{"formula": "(110) RhNb4Ti4 surface", "sg": "I4/mmm", "case": "13.6-Å-thick slab", "xc": "r²SCAN", "density of states N(E) averaged over approximately EF ± 0.2 eV [states/eV per atom]": 1.280}
{"formula": "BaAuAl2Ge", "sg": "I4mm", "case": "(100) surface, 6.6 Å film", "xc": "r²SCAN+SOC", "density of states N(E) averaged over approximately EF ± 0.2 eV [states/eV per atom]": 0.428}
{"formula": "(100) BiSrBaF2 surface", "sg": "I4mm", "case": "6.2-Å-thick slab", "xc": "LDA", "remark": "doubtful", "density of states N(E) averaged over approximately EF ± 0.2 eV [states/eV per atom]": 0.333}
{"formula": "Mo3Ta2", "sg": "R-3m", "xc": "HSE", "density of states N(E) averaged over approximately EF ± 0.2 eV [states/eV per atom]": 0.371}
{"formula": "AuGeTe4", "case": "(100) film, about 10 Å thick (on the ordered crystal's own axes), with Se for the outermost Te", "xc": "rMS-RPBEl", "remark": "doubtful", "density of states N(E) averaged over approximately EF ± 0.2 eV [states/eV per atom]": 0.434}
{"formula": "MoV2Se6", "sg": "C2/m", "xc": "HSE06+D3(BJ)", "remark": "doubtful", "density of states N(E) averaged over approximately EF ± 0.2 eV [states/eV per atom]": 0.181}
{"formula": "(110) Al5CuNi3Ir surface", "sg": "P4mm", "case": "8.2-Å-thick slab", "xc": "GGA-PBEsol", "density of states N(E) averaged over approximately EF ± 0.2 eV [states/eV per atom]": 0.459}
{"formula": "(101) Al2Co3Mo surface", "sg": "P4/mmm", "case": "7.9-Å-thick slab", "xc": "BLYP", "density of states N(E) averaged over approximately EF ± 0.2 eV [states/eV per atom]": 0.827}
{"formula": "(010) Ir5Ti6 surface", "sg": "Cmmm", "case": "6.3-Å-thick slab", "xc": "HSE", "density of states N(E) averaged over approximately EF ± 0.2 eV [states/eV per atom]": 0.423}
{"formula": "KTiS2", "sg": "R3m", "xc": "r²SCAN", "density of states N(E) averaged over approximately EF ± 0.2 eV [states/eV per atom]": 0.736, "Fermi velocity averaged over the Fermi surface [10⁵ m/s]": 2.692}
{"formula": "(11-20) CuPd2Mg6 surface", "sg": "P-3m1", "case": "6.9-Å-thick slab", "xc": "GGA-PBEsol", "density of states N(E) averaged over approximately EF ± 0.2 eV [states/eV per atom]": 0.509}
{"formula": "(110) RhWTi2 surface", "sg": "P4/mmm", "case": "8.7-Å-thick slab", "xc": "GGA-PBEsol", "density of states N(E) averaged over approximately EF ± 0.2 eV [states/eV per atom]": 1.098}
{"formula": "(100) CuUSb2 surface", "sg": "P4/nmm", "case": "4.3-Å-thick slab", "xc": "GGA-PBEsol", "density of states N(E) averaged over approximately EF ± 0.2 eV [states/eV per atom]": 2.173, "spin polarization around the Fermi energy [%]": 67.35, "largest atomic spin magnetic moment [μ_B]": 1.917}
{"formula": "Sc2AsSe", "case": "(11-20) surface slab, approx. thickness: 10 Å, orientation: {110} (parent cubic basis), substitution: Bi for outermost Sc", "xc": "HSE", "density of states N(E) averaged over approximately EF ± 0.2 eV [states/eV per atom]": 0.211}
{"formula": "(100) Al5ZrSc2 surface", "sg": "I4/mmm", "case": "8.2-Å-thick slab", "xc": "GGA-PBEsol", "density of states N(E) averaged over approximately EF ± 0.2 eV [states/eV per atom]": 0.583}
{"formula": "AlCu5", "case": "(10-10) surface slab, approximately 8 Å in thickness, {11-20}-oriented in the parent hexagonal frame, silver in place of the outermost copper", "xc": "GGA-PBEsol", "density of states N(E) averaged over approximately EF ± 0.2 eV [states/eV per atom]": 0.329}
{"formula": "ZrPo", "sg": "P63/mmc", "xc": "BEEF-vdW", "density of states N(E) averaged over approximately EF ± 0.2 eV [states/eV per atom]": 0.375}
{"formula": "FeNi3", "sg": "P63/mmc", "experiment": "FeNi3 (Cu3Au type, Pm-3m): ordered moment 2.99 μB (for Fe, ordered state)", "xc": "r²SCAN+rVV10", "density of states N(E) averaged over approximately EF ± 0.2 eV [states/eV per atom]": 0.642, "spin polarization around the Fermi energy [%]": -59.94, "largest atomic spin magnetic moment [μ_B]": 3.176}
{"formula": "(010) RhIrW surface", "sg": "P21/m", "case": "4.3-Å-thick slab", "xc": "mBEEF", "density of states N(E) averaged over approximately EF ± 0.2 eV [states/eV per atom]": 1.008}
{"formula": "(11-20) Ru3V2Ge2 surface", "sg": "R3m", "case": "6.2-Å-thick slab", "xc": "r²SCAN", "density of states N(E) averaged over approximately EF ± 0.2 eV [states/eV per atom]": 0.687}
{"formula": "(101) ZnTi surface", "sg": "P4/mmm", "case": "13.5-Å-thick slab", "xc": "HSE", "density of states N(E) averaged over approximately EF ± 0.2 eV [states/eV per atom]": 0.786}
{"formula": "AgPdZrMg", "sg": "F-43m", "xc": "r²SCAN", "density of states N(E) averaged over approximately EF ± 0.2 eV [states/eV per atom]": 0.735, "Fermi velocity averaged over the Fermi surface [10⁵ m/s]": 4.272}
{"formula": "(10-10) GaCo3Sc2 surface", "sg": "P63/mmc", "case": "12.9-Å-thick slab", "xc": "HSE", "density of states N(E) averaged over approximately EF ± 0.2 eV [states/eV per atom]": 0.383, "spin polarization around the Fermi energy [%]": -29.22, "largest atomic spin magnetic moment [μ_B]": 1.986}
{"formula": "Al2Cu3Au2", "case": "(001) surface slab, around 13 Å in thickness, indices relative to the ordered structure's axes, outermost Al exchanged for Ga", "xc": "HISS", "density of states N(E) averaged over approximately EF ± 0.2 eV [states/eV per atom]": 0.299}
{"formula": "Sn2AuNi", "sg": "Pmmn", "xc": "r²SCAN+rVV10", "density of states N(E) averaged over approximately EF ± 0.2 eV [states/eV per atom]": 0.396}
{"formula": "NbNi2Si2", "sg": "I4/mmm", "case": "(100) surface, 5.4 Å film", "xc": "GGA-PBEsol", "density of states N(E) averaged over approximately EF ± 0.2 eV [states/eV per atom]": 0.760}
{"formula": "TiSnSb", "sg": "Fddd", "case": "(100) surface, 8.2 Å film", "xc": "GGA-PBEsol", "density of states N(E) averaged over approximately EF ± 0.2 eV [states/eV per atom]": 0.826}
{"formula": "(10-11) SnPd6La2 surface", "sg": "P-3m1", "case": "11.6-Å-thick slab", "xc": "GGA-PBEsol", "density of states N(E) averaged over approximately EF ± 0.2 eV [states/eV per atom]": 0.520}
{"formula": "(10-11) Al4Pt2Rh surface", "sg": "R-3m", "case": "10.8-Å-thick slab", "xc": "r²SCAN+SOC", "density of states N(E) averaged over approximately EF ± 0.2 eV [states/eV per atom]": 0.168}
{"formula": "(11-20) CaBSi surface", "sg": "P-6m2", "case": "8.8-Å-thick slab", "xc": "LDA", "remark": "doubtful", "density of states N(E) averaged over approximately EF ± 0.2 eV [states/eV per atom]": 0.382}
{"formula": "(11-20) SnCaLi surface", "sg": "P-6m2", "case": "4.9-Å-thick slab", "xc": "r²SCAN", "density of states N(E) averaged over approximately EF ± 0.2 eV [states/eV per atom]": 0.451}
{"formula": "(11-20) ZnAg2La surface", "sg": "R-3m", "case": "4.6-Å-thick slab", "xc": "rev-vdW-DF2", "density of states N(E) averaged over approximately EF ± 0.2 eV [states/eV per atom]": 0.968}